First-principles data

PBEsol run on SrLa₅Ag₆ intermetallic, (010)-cut slab, roughly 8 Å in thickness, a {110} face of the cubic parent, outermost silver substituted with copper finished: workfunction = 2.84 eV
AM05 run on tetragonal yttrium zirconium arsenide YZrAs (P4/nmm) finished: density of states within about 0.2 eV of the Fermi energy = 0.925 states/eV per atom
r²SCAN run on tetragonal zirconium bismuth oxide Zr₂BiO₂ (I4/mmm), neutral antisite zirconium on the bismuth sublattice, 25-atom supercell finished: maximum atomic displacement in the host lattice = 0.453 Å
r²SCAN run on monoclinic La₃YSn₄ intermetallic (Cm) finished: volumetric mass density = 6.534 g/cc, average distance from each atom to its closest neighbor = 3.148 Å, lattice parameter along the a axis = 9.513 Å, unit-cell edge length b = 8.824 Å, c = 6.397 Å, cell angle beta (conventional cell) = 111.9 °
r²SCAN run on Ba2SeTe (R-3m), (11-20) surface, 14.3 Å film finished: specific surface energy = 0.60 J m-2
HSE12s run on trigonal SrAu₂Ga₂Sn intermetallic (P3̄m1), (112̄0) facet, 4.5 Å thick film finished: density of states within about 0.2 eV of the Fermi energy = 0.442 states/eV per atom
HSE06 run on Ti3Pd7 (C2/m), (100) surface, 6.9 Å film finished: computed VBM–CBM gap = 0.00 eV
r²SCAN run on cubic Au₃Cu intermetallic (Pm3̄m), rhodium replacing gold, 1 of 24 replaced finished: density of states within about 0.4 eV of the Fermi energy = 0.282 states/eV per atom
MVS run on beta-As₂Te₃ (R3̄m), 2D sheet, layer count 2 finished: conduction band minimum below the vacuum level = 4.09 eV
PBEsol run on ZrHf3TaCo (Imm2) finished: computed VBM–CBM gap = 0.00 eV
HSE06 run on monoclinic tantalum telluride TaTe₄ (C2/c), zinc replacing tantalum, 1 of 6 replaced finished: computed HOMO-LUMO gap = 0.000 eV
BEEF-vdW run on tetragonal hafnium nickel silicide Hf₂NiSi₂ (P4/mbm), neutral antisite nickel on the silicon sublattice, 30-atom supercell finished: density of states within about 0.4 eV of the Fermi energy = 0.422 states/eV per atom
r²SCAN run on Sc4AsBi3 (Cmmm), neutral Bi vacancy (site 2 of 2), 32-atom cell, from the pure elements finished: E_form = 2.74 eV
LDA run on orthorhombic IrCo₄Al₅ intermetallic (Cmmm), (010) facet, 10.1 Å thick film (remark: doubtful: it includes the strain energy of another functional's geometry) finished: specific surface energy = 2.73 J m-2
rev-vdW-DF2 run on Mo3VSeTe7 (P3m1), neutral Mo vacancy (site 2 of 3), 36-atom cell, from the pure elements (remark: doubtful) finished: E_form = 3.37 eV
r²SCAN run on NbPt₆Ni₂ intermetallic, (100)-cut slab, slab thickness of about 11 Å, indexed in the ordered cell, Pt atoms nearest the surface replaced with Au finished: workfunction = 4.85 eV
r²SCAN run on NaBa2RuO6, (110) film, about 12 Å thick, with S for the outermost O finished: magnetic moment = 0.20 μB/atom
HSE06+D3(BJ) run on monoclinic Ti₃TaS₂Te₅Se (Pm) finished: computed VBM–CBM gap = 0.00 eV
PET-MAD-S 1.6 (machine-learned potential) run on cubic BaMnAl₃ intermetallic (Pm3̄m), lanthanum replacing barium, 1 of 8 replaced finished: energy of substitution = -0.58 eV
PBEsol run on rhombohedral Mg₄PdPtCu₆ intermetallic (R3̄m) finished: density of states within about 0.4 eV of the Fermi energy = 0.322 states/eV per atom
PBEsol run on orthorhombic hafnium cobalt silicide HfCoSi(001) surface (Pnma), 10.5 Å thick film finished: computed VBM–CBM gap = 0.00 eV
LDA run on monoclinic yttrium copper selenide YCuSe₂ (P2₁/c), neutral copper vacancy defect, relative to the pure elements, supercell of 32 atoms (remark: doubtful: it includes the strain energy of another functional's geometry) finished: E_form = 0.38 eV
HSE06 run on W4Mo3 (R3m), (11-20) surface, 8.9 Å film finished: workfunction = 4.84 eV
r2SCAN+D3(BJ) run on Mg5SSe4 (Immm) (remark: doubtful: it includes the strain energy of another functional's geometry) finished: ΔHf = -1.54 eV/atom